{"formula": "ordered SnTe0.5Se0.5", "sg": "Pmc2_1", "xc": "r²SCAN+rVV10", "hole effective mass along a [mₑ]": 0.15, "hole mass along the b-axis [mₑ]": 0.62, "m*h,∥c [mₑ]": 1.0}
{"formula": "Ce2CoRu3", "sg": "R-3m", "xc": "r2SCAN", "magnetization M [μB per atom]": 0.29}
{"formula": "CdCl8Ge2Sn", "sg": "P-1", "xc": "r²SCAN+rVV10", "theoretical min. direct gap (incl. SOC) [eV]": 2.99}
{"formula": "AgCa8In2", "sg": "C2/m", "xc": "r2SCAN", "reflectivity for light of wavelength 450 nm [%]": 55, "reflectivity for light of wavelength 550 nm [%]": 55, "reflectivity for light of wavelength 633 nm [%]": 59, "reflectivity for light of wavelength 650 nm [%]": 61}
{"formula": "Ge3Li2Y2", "sg": "Cmcm", "xc": "r2SCAN", "⟨V_Bader⟩(Li) [Å^3]": 3.3, "⟨V_Bader⟩(Y) [Å^3]": 17.1, "⟨V_Bader⟩(Ge) [Å^3]": 31.0}
{"formula": "ordered ZnTe0.5Se0.5", "sg": "I-42d", "xc": "r²SCAN+rVV10", "electron effective mass in the ab plane [mₑ]": 0.13, "electron effective mass along the c axis [mₑ]": 0.12}
{"formula": "AlCuSe3Sr", "sg": "P2_1/m", "xc": "r2SCAN", "elastic constant C46 [GPa]": 1.6}
{"formula": "ClHgIIn2", "sg": "C2/m", "xc": "r²SCAN+rVV10", "I-site Vzz [×10²¹ V/m²]": -14.2, "I quadrupolar asymmetry parameter ηQ": 0.90, "unsigned quadrupole coupling constant (QCC) of I [MHz]": 236, "maximum iodine nuclear quadrupole resonance (NQR) frequency [MHz]": 63.4, "Cl-site Vzz [×10²¹ V/m²]": 0.95, "Cl quadrupolar asymmetry parameter ηQ": 0.05}
{"formula": "Ca2CmO4", "sg": "Pbam", "xc": "r2SCAN", "me* [mₑ]": 2.90}
{"formula": "V2MoSi6", "sg": "C222", "xc": "r2SCAN", "first-neighbor distance r(Si–Si) [Å]": 2.45, "first-neighbor distance r(V–Si) [Å]": 2.48, "first-neighbor distance r(Mo–Si) [Å]": 2.54}
{"formula": "Au2PdZn", "sg": "I4/mmm", "xc": "r2SCAN", "N(EF) [per eV per atom]": 0.26}
{"formula": "Al2CrNiRh2Ti2", "sg": "P-4m2", "xc": "r2SCAN", "N(EF) [per eV per atom]": 0.50}
{"formula": "NdPd3S4", "sg": "Pm-3n", "xc": "r2SCAN", "elastic constant C11 [GPa]": 161, "elastic constant C12 [GPa]": 87.9, "elastic constant C44 [GPa]": 32.4}
{"formula": "CuPd4Sn3Sr2", "sg": "P-4m2", "xc": "r2SCAN", "imaginary part of the dielectric constant due to interband transitions at 3 eV": 6.5, "imaginary part of the dielectric constant due to interband transitions at 5 eV": 5.1}
{"formula": "LiIr(SO4)2", "sg": "C2/m", "xc": "r2SCAN", "⟨V_Bader⟩(Li) [Å^3]": 3.3, "⟨V_Bader⟩(Ir) [Å^3]": 13.3, "⟨V_Bader⟩(S) [Å^3]": 3.6, "⟨V_Bader⟩(O) [Å^3]": 13.7}
{"formula": "Ca2F7In", "sg": "P2_1/c", "xc": "r2SCAN", "mean net atomic charge of Ca from Bader analysis [e]": 1.72, "mean net atomic charge of In from Bader analysis [e]": 2.20, "mean net atomic charge of F from Bader analysis [e]": -0.80}
{"formula": "Al4Y5", "sg": "P2_1/c", "xc": "r2SCAN", "elastic constant C11 [GPa]": 100, "elastic constant C12 [GPa]": 43.6, "elastic constant C13 [GPa]": 41.6, "elastic constant C22 [GPa]": 99.4, "elastic constant C23 [GPa]": 46.2, "elastic constant C33 [GPa]": 73.2}
{"formula": "GeOS2Tl2", "sg": "P-1", "xc": "r²SCAN+rVV10", "first-neighbor distance r(Ge–O) [Å]": 1.83, "first-neighbor distance r(Ge–S) [Å]": 2.16, "first-neighbor distance r(Tl–S) [Å]": 2.98}
{"formula": "YAgSe2", "sg": "P-421m", "xc": "HSE06", "theoretical bandgap energy [eV]": 1.83}
{"formula": "SrPt3Ge", "sg": "Cmcm", "xc": "r2SCAN", "elastic constant C44 [GPa]": 50.3, "elastic constant C55 [GPa]": 32.6, "elastic constant C66 [GPa]": 45.0}
{"formula": "Fe5Mn", "sg": "Cmmm", "xc": "r2SCAN", "real part ε1 of the complex permittivity for 633 nm light": 0.02, "ε2 at 633 nm": 15}
{"formula": "BaRh3P2", "sg": "C2/m", "xc": "r2SCAN", "unscreened Drude plasma frequency ħω_p [eV]": 2.51, "smallest principal value of unscreened ħω_p [eV]": 1.60, "lowest plasmon frequency [eV]": 15.95, "LSPR quality factor −ε′/ε″ (λ = 633 nm)": 0.05, "total solar absorptance of an opaque surface [%]": 47, "visible light transmittance of a 10 nm film [%]": 28}
{"formula": "AlCo2SbTa2", "sg": "I-42d", "xc": "r²SCAN shifted to the HSE06 gap", "theoretical excess of the optical onset over the energy gap [eV]": 0.30, "photon energy at which the direct absorption coefficient reaches 10 μm⁻¹ [eV]": 2.04, "589 nm absorption coefficient due to k-conserving transitions [per μm]": 13, "ideal PCE at 0.5 μm absorber thickness (direct transitions only) [%]": 25.2}
{"formula": "Cs3PCl7", "sg": "P4/mbm", "xc": "r²SCAN+rVV10", "energy above hull (E_hull) [meV/atom]": 34, "E_coh [eV/atom]": 3.01, "volumetric mass density [g/cm³]": 3.31}
{"formula": "AgInPdZr", "sg": "F-43m", "xc": "r2SCAN", "mean atomic volume [Å^3/atom]": 18.5}
{"formula": "La5Au2Sn", "sg": "I4/mcm", "xc": "r2SCAN", "μ_0M_s [T]": 0.054, "degree of spin polarisation at the Fermi energy [%]": 2}
{"formula": "Ti2Be17", "sg": "R-3m", "xc": "r2SCAN", "imaginary part of the dielectric constant due to interband transitions at 3 eV": 13, "imaginary part of the dielectric constant due to interband transitions at 5 eV": 10}
{"formula": "IrS6Te2", "sg": "C2/m", "xc": "r²SCAN+rVV10", "real part ε1 of the complex permittivity for 633 nm light": 13, "ε2 at 633 nm": 4.2}
{"formula": "RhSbY2", "sg": "P2_1/m", "xc": "r2SCAN", "E_f [eV/atom]": -1.07}
{"formula": "CaF6MgV", "sg": "P-31c", "xc": "r²SCAN+U", "magnetization M [μB per atom]": 0.33}
{"formula": "F6SnSrV", "sg": "P-31c", "xc": "r²SCAN+U", "separation of the two highest valence bands in the VBM spin channel [eV]": 0.00, "absolute VBM↑–VBM↓ separation [eV]": 2.33}
{"formula": "MnO7P2", "sg": "P6_3/m", "xc": "r²SCAN+U", "energy above hull (E_hull) [meV/atom]": 9, "volumetric mass density [g/cm³]": 3.10}